Within DFT-PBEsol, Ruddlesden-Popper Ba2PbO4 in I4/mmm (remark: doubtful: it includes the strain energy of another functional's geometry) is found to have a formation energy per atom of -2.07 eV/atom.
Within DFT (LDA), a 2D sheet of In5GaSe5S in Cm (1-layer-thick film) (remark: doubtful: it includes the strain energy of another functional's geometry) is found to have a formation energy per atom of -0.48 eV/atom.
Within PET-OMat-S (machine-learned potential), Co3Ge2 in P-6m2 is found to have a formation energy per atom of -0.10 eV/atom.
Hf3SnSe8 in P-3m1 was studied in DFT (LDA), where its formation energy per atom equals -1.08 eV/atom.